DFT results

| formula | space group | case | method | remark | result |
|---|---|---|---|---|---|
| MnNi9Pt2 | P-3m1, no. 164 | (0001) facet, 6.2 Å slab | r2SCAN meta-GGA | - | work function 4.91 eV |
| V2FePt6 | P-62m | - | DFT (PBEsol) | not the ground state | net magnetic moment 0.29 μB per atom |
| Al2As3In | Cmc21, no. 36 | neutral arsenic vacancy (next to 3 Al and 1 In), 36 atoms per supercell, pure elements as reference | DFT (PBEsol) | - | formation energy 3.52 eV |
| In3SbSe2 | I4/mmm, no. 139 | neutral selenium interstitial, 30-atom simulation cell | r2SCAN meta-GGA | - | density of states within about 0.4 eV of the Fermi level 0.301 states/eV per atom |
| Pb4Se3Te | Imm2 | (100) surface, 15.5 Å film | DFT-LDA | - | electron affinity 4.35 eV |
| Li2NbO3 | C2/m, no. 12 | (010) facet, 13.2 Å slab | HSE06 hybrid DFT | - | calculated smallest direct gap 2.156 eV |
| InNb15 | Pm-3m, no. 221 | neutral indium antisite on the niobium site (site 2 of 4), In-rich case, periodic cell with 32 atoms | DFT (PBEsol) | - | formation energy -0.15 eV |
| Mn2Zn5Ga | Pbam | - | r2SCAN meta-GGA | - | density of states within about 0.4 eV of the Fermi level 0.383 states/eV per atom; spin polarisation near the Fermi level -34.09 %; largest spin moment on one atom 3.527 μB |
| Ta3W | P4/mmm, no. 123 | - | EAM (force field) | - | elastic Debye temperature 280.9 K |
| As3La8NP3 | R-3m, no. 166 | neutral phosphorus vacancy, 30-atom simulation cell | r2SCAN meta-GGA | - | density of states within about 0.4 eV of the Fermi level 0.645 states/eV per atom |
| NbPdTiZn | P4mm, no. 99 | (110) facet, 7.9 Å slab | vdW-DF-cx | - | work function 3.83 eV |
| NiPd2Rh7 | C2, no. 5 | - | r2SCAN meta-GGA | - | density of states within about 0.4 eV of the Fermi level 1.390 states/eV per atom; spin polarisation near the Fermi level -3.11 %; largest spin moment on one atom 1.009 μB; energy of mixing from Rh4Pd and Ni4Pd in the Immm structure 15.30 meV/atom |
| PPd8Si2 | C2/m, no. 12 | (110) facet, 11.6 Å slab | HSEsol | doubtful: it includes the strain energy of another functional's geometry | surface energy 1.74 J/m² |
| Co3Mo4 | Cmmm, no. 65 | neutral molybdenum antisite on the cobalt site, 28-atom simulation cell | DFT (PBEsol) | - | density of states within about 0.4 eV of the Fermi level 1.066 states/eV per atom |
| Co3Mn4Rh | I4/mmm, no. 139 | (100) facet, 6.1 Å slab | r2SCAN meta-GGA | - | work function 4.32 eV |
| B4Co5Hf2 | Fmmm, no. 69 | cobalt-site gold (site 1 of 3), 1 in every 15 substituted | HSE06 hybrid DFT | - | substitution energy 2.50 eV |
| Ag3Br2Cl2 | P-1, no. 2 | - | MACE-MPA-0 (machine-learned potential) | without LO-TO splitting | highest zone-center phonon frequency 218 cm⁻¹ |
| Cl6CsInZn | P312, no. 149 | - | DFT-LDA | - | mean electron effective mass 0.61 electron masses |
| Al3CoCu2Hf2Zr | Amm2, no. 38 | (110) facet, 7.5 Å slab | WC | doubtful: it includes the strain energy of another functional's geometry | surface energy 2.58 J/m² |
| AcO6OsRb2 | Fm-3m, no. 225 | oxygen-site chlorine, 16.7% Cl doping | DFT (PBEsol) | - | density of states within about 0.4 eV of the Fermi level 0.648 states/eV per atom |
| CrMoW | P4/nmm, no. 129 | - | MACE-MPA-0 (machine-learned potential) | - | shear modulus (Hill average) 111.4 GPa; Young's modulus (Hill average) 297.7 GPa; elastic constant C11 498.9 GPa; elastic constant C12 198.9 GPa; elastic constant C13 203.6 GPa; elastic constant C33 517.6 GPa |
| BMg3N3 | P4/mmm, no. 123 | neutral magnesium vacancy (4-fold site), 56 atoms per supercell, pure elements as reference | DFT-LDA | doubtful: it includes the strain energy of another functional's geometry | formation energy 4.92 eV |
| Ta5Mo | C2/m | (100) surface, 4.9 Å film | r2SCAN meta-GGA | - | density of states within about 0.2 eV of the Fermi level 0.609 states/eV per atom |
| I5LiNa4 | Immm, no. 71 | (100) facet, 4.4 Å slab | HSE12 | - | calculated band gap 4.82 eV |